Q: What does r2SCAN+rVV10 give for monoclinic K₂Hg₂CdTe₄ [C2/m, No. 12]?
A: The Te 5s orbital occupancy per atom is 1.9, the occupied Te 5s band centre relative to the VBM is -10.98 eV, the Te 5p orbital occupancy per atom is 5.0 and the occupied Te 5p band centre relative to the VBM is -2.15 eV.

Task: estimate the r2SCAN result for orthorhombic Ba₂Ag₂Au₃ [Cmcm, No. 63].
Answer: imaginary part of the interband dielectric function at 3 eV 6.1 and imaginary part of the interband dielectric function at 5 eV 5.6